{"compound": "diffusion of the pair of substitutional Mo and a vacancy on Ti sites along the (011) twin boundary in C54 TiSi2", "system": "with a the shortest axis and c the longest", "method": "PBEsol", "remark": "not checked against measurements; a path might leave an antisite behind", "migration energy along [100] [eV]": 4.98, "lowest-direction migration energy relative to bulk [eV]": -0.76, "migration barrier in the easiest direction minus the bulk's, plus the segregation energy [eV]": -1.06}
{"compound": "NbSi2", "space_group": "P6222", "system": "Cu migration by the interstitial mechanism", "method": "PBEsol on r²SCAN geometries", "remark": "not checked against measurements", "migration energy along [100] [eV]": 1.51, "migration barrier in all three dimensions [eV]": 1.85, "dissolution energy of Cu at the rate-limiting saddle point (reference: bulk copper) [eV]": 3.70}